compound	space group	system	functional	remark	result
rhombohedral Pb2ScLiO6	R3, No. 146	neutral Li vacancy, 40-atom cell	DFT-PBEsol	-	total spin magnetic moment of the cell 1 Bohr magnetons; max. atomic spin moment ms 0.166 Bohr magnetons
V5Al2C3	R-3m	neutral Al vacancy, 40-atom cell, from the pure elements	DFT-r2SCAN	-	energy of formation 3.13 eV
orthorhombic Sc3Se	Cmcm, No. 63	-	DFT-PBEsol	-	B0 74 GPa
orthorhombic Ga3La3Ge	Imm2, No. 44	neutral antisite Ga on the Ge sublattice, 35-atom cell	DFT-HSE06	-	electronic DOS in a window of about ±0.4 eV centered on the Fermi energy 0.563 states/eV per atom
tetragonal Os2TaMg	P4/mmm, No. 123	-	DFT-HSE06	-	calculated band gap Eg 0.00 eV
(10-11) rhombohedral Ga2Ir2Ta2Zr surface	R-3m, No. 166	11.1 Å film	OFR2	doubtful: it includes the strain energy of another functional's geometry	surface energy 2.32 J m⁻²
orthorhombic CuBiBaS3	Cmcm, No. 63	-	DFT-PBEsol	-	strong optical absorption onset E_onset at 10 μm⁻¹ 1.977 eV; reflectivity at 589 nm 35.01 %; index of refraction at 589 nm 3.814; k at 589 nm 0.546; index of refraction at 193 nm 1.393; k at 193 nm 1.947
(100) tetragonal NiCoTa surface	I4mm, No. 107	7.8 Å film	PBEsol+DMFT	-	calculated band gap Eg 0.00 eV
rhombohedral Cd3BeTe3Se	R3m, No. 160	-	DFT-HSE06	-	B0 47 GPa
rock-salt niobium carbide	-	Br-on-C substitution, 1 in 16	DFT-r2SCAN	-	lattice constant a 4.550 Å; average nearest-neighbor distance at the 6-coordinate dopant site 2.568 Å; volumetric strain based on volume per atom 4.688 %
Ca3Au6Si2Ge4	Fmm2	-	DFT-r2SCAN	-	electronic DOS in a window of about ±0.4 eV centered on the Fermi energy 0.284 states/eV per atom
GaAl2In2BP6	Cm	-	DFT-r2SCAN	doubtful: the cell and its end members may not have kept one structure	energy relative to the composition-weighted average of GaAl4BP6 and GaIn4BP6 in their Cm forms -5.871 meV/atom